1. chlorinated monoclinic HfO2(-111), with 2.3 terminal Cl and 6.9 bridging Cl per nm², one impact of a neutral 15 eV Ar atom, incident along the normal, aimed at a point 0.1 Å from the highest Hf atom, on a line that passes 0.10 Å from Hf at the top and 1.27 Å from O 1.5 Å below the top, slab at 0 K: r²SCAN molecular dynamics (remark: not checked against measurements; one trajectory, not a mean) number of substrate bonds left broken 0.00
2. monolayer of WSe2, one impact of a neutral 25 eV Ar atom, incident along the normal, aimed at a point 0.1 Å from the highest W atom, on a line that passes 1.84 Å from Se at the top and 1.87 Å from Se at the top, slab at 0 K: r²SCAN molecular dynamics (remark: not checked against measurements; one trajectory, not a mean) number of substrate bonds left broken 0.00
3. clean Cu(111) surface, one impact of a neutral 25 eV Cl atom, incident along the normal, aimed at a point 0.1 Å from the highest Cu atom, on a line that passes 0.10 Å from Cu at the top and 1.36 Å from Cu 2.1 Å below the top, slab at 0 K: r²SCAN molecular dynamics (remark: not checked against measurements; an atom too slow to escape was removed all the same; a longer run might end differently; one trajectory, not a mean) number of substrate bonds left broken 0.00
4. clean Ru(0001) surface, one impact of a neutral 50 eV Ar atom, incident along the normal, on a line that passes 0.77 Å from Ru at the top and 1.30 Å from Ru 2.0 Å below the top, slab at 0 K: r²SCAN molecular dynamics (remark: not checked against measurements; one trajectory, not a mean) number of unrestored bonds in the slab between the remaining atoms, after relaxing 9, number of bonds formed in the slab between the remaining atoms after relaxation 4
5. Si(100)-2×1 fully covered by Br-Si-Si-Br dimers, one impact of a neutral 5 eV Cl atom, incident along the normal, aimed at a point 0.1 Å from the highest Si atom, on a line that passes 0.77 Å from Br 2.1 Å above the top and 0.10 Å from Si at the top, slab at 0 K: r²SCAN molecular dynamics (remark: not checked against measurements; one trajectory, not a mean) number of substrate bonds left broken 0.00
6. free-standing single-layer hexagonal BN, one impact of a neutral 50 eV Ar atom, incident at 30° from the normal, on a line that passes 1.61 Å from B at the top and 0.39 Å from N at the top, slab at 0 K: r²SCAN molecular dynamics (remark: not checked against measurements; one trajectory, not a mean) number of unrestored bonds in the slab between the remaining atoms, after relaxing 0.00